Simulation summary

formula  symmetry  system  method  remark  principal ⁷⁷Se hyperfine value (smallest in size) [MHz]  principal ⁷⁷Se hyperfine value (middle in size) [MHz]  principal ⁷⁷Se hyperfine value (largest in size) [MHz]
diamond cubic Si  Fd-3m  Se on Si's site next to interstitial H, charge 0, spin 1/2, about C3v symmetry, nucleus: Se with 3 Si at 2.45 Å, part of the defect, 2.45 Å from the atom with the most spin  HSE06  the cell is far too small for this state; the isotropic part lacks core polarization; in a test radical the isotropic part was over 25% off the all-electron value  853  853  912